According to r2SCAN+rVV10//rev-vdW-DF2, the reaction SiH3N(CH3)2* → SiH2N(CH3)2* + H* on Si-terminated tetragonal MoSi2(112) precovered with 12.1 O per nm² (1.24 nm² cell) (remark: the same calculation in rev-vdW-DF2 missed its lab check on clean surfaces' barriers; the layer has a lower arrangement that the search missed; the surface itself rearranges; may include a further rebuilding of the surface; it binds differently on the clean surface) has an E_TS(covered) − E_TS(clean), both relative to the gas phase of 0.87 eV.
At the RPBE//rev-vdW-DF2 level, dissociation of adsorbed N₂ into 2 adsorbed N atoms on Mo(110) at a F precoverage of 10.7 nm⁻² (1.12 nm² cell) (remark: the layer has a lower arrangement that the search missed; the layer rearranges into a higher form than its reference, and a lower one may exist) shows an E_TS(covered) − E_TS(clean), both relative to the gas phase of 0.79 eV.
According to rev-vdW-DF2, the reaction Rh(cod)(Cp)* → Rh(cyclo[CCHCHCHCH])(cod)* + H* on Rh(111) precovered with 3.8 NH per nm² (1.57 nm² cell, cod: 1,5-cyclooctadiene) (remark: this method missed its lab check on clean surfaces' barriers; it binds differently on the clean surface) has an E_TS(covered) − E_TS(clean), both relative to the gas phase of 0.30 eV.
According to r2SCAN+rVV10//rev-vdW-DF2, the reaction CO* → C* + O* on Al-terminated θ-CuAl2(001) precovered with 10.9 O per nm² (1.46 nm² cell) (remark: the same calculation in rev-vdW-DF2 missed its lab check on clean surfaces' barriers; the layer has a lower arrangement that the search missed; the saddle has no imaginary mode on a rigid slab; the surface itself rearranges; the layer rearranges into a higher form than its reference, and a lower one may exist; may include a further rebuilding of the surface; the saddle is mainly another motion than the bond's breaking) has an E_TS(covered) − E_TS(clean), both relative to the gas phase of -0.33 eV.